Task: estimate the r²SCAN+D3(BJ) result for PtPdSe3S [P1].
Answer: density 7.304 g/cm³, mean distance to the nearest neighbour 2.445 Å, lattice constant a 6.023 Å, lattice constant b 7.277 Å and lattice constant c 7.280 Å

Task: estimate the DFT-HSE06 result for ZnLuAlSe₄ (zinc lutetium aluminum selenide) [I-4] (at 2 GPa).
Answer: calculated smallest direct gap 2.868 eV and median energy of the optical transitions 5.689 eV

Q: What does AM05 give for Mn₂Rh₃Sb (manganese rhodium antimonide) [P-3m1] (-3% biaxial strain in the (0001) plane)?
A: The density of states within about 0.2 eV of the Fermi level is 0.581 states/eV per atom, the spin polarisation near the Fermi level is -6.07 % and the largest spin moment on one atom is 3.615 μB.

Q: What does SevenNet-l3i5 (machine-learned potential) give for CaBiSe2F [P4/nmm]?
A: The formation energy is -1.72 eV/atom.

Q: What does DFT-r2SCAN give for Ga8Al4AsPSb10 [Cm]?
A: The lattice constant a is 42.62 Å, the lattice constant b is 4.288 Å, the lattice constant c is 7.421 Å, the density is 4.946 g/cm³, the mean distance to the nearest neighbour is 2.591 Å and the β of the conventional cell is 100.0 °.

Task: estimate the mBEEF result for Ti₃S₂Se₄ [P3m1].
Answer: density of states within about 0.2 eV of the Fermi level 0.186 states/eV per atom

Q: What does DFT-PBEsol give for ordered AgSn₀.₅Ge₀.₅SiP₃ [P1] (P1 order with 71% unlike pairs)?
A: The volume is 20.7 Å³/atom.

Task: estimate the DFT-r2SCAN result for TaNbV2O6 [R3] (spins ferromagnetic).
Answer: lattice constant a 5.141 Å, lattice constant c 14.59 Å, density 7.036 g/cm³ and mean distance to the nearest neighbour 2.039 Å

Measurements on unstrained NpAl3 (Pm-3m) find a density of 6.817 g/cm³ (X-ray density).
Q: What does DFT-PBEsol give for the Np-Al compound NpAl₃ [Pm-3m] (+1.5% uniaxial strain along [110]) (remark: not the ground state)?
A: The density is 7.006 g/cm³, the mean distance to the nearest neighbour is 2.978 Å, the shortest distance from Al to its first shell of neighbours is 2.978 Å, the longest distance from Al to its first shell of neighbours is 3.023 Å and the mean transverse strain is -0.327 %.

Q: What does DFT-HSE06 give for Cs₂KSnOF₅ [I4mm]?
A: The density is 4.396 g/cm³, the mean distance to the nearest neighbour is 2.300 Å, the lattice constant a is 6.575 Å, the lattice constant c is 9.343 Å and the mean distance from the Sn site to its 6 nearest neighbours is 2.021 Å.

Task: estimate the revTPSS result for In₂PbMo₂O₈ (indium lead molybdenum oxide) [R-3m] (remark: doubtful: it includes the strain energy of another functional's geometry).
Answer: formation energy -1.50 eV/atom

Task: estimate the DFT-r2SCAN result for FePd3Ni4 [I4/mmm].
Answer: density of states within about 0.2 eV of the Fermi level 0.732 states/eV per atom, spin polarisation near the Fermi level -62.14 %, shear modulus (Hill average) 84.43 GPa, Young's modulus (Hill average) 221.5 GPa, elastic constant C11 273.8 GPa and elastic constant C12 155.5 GPa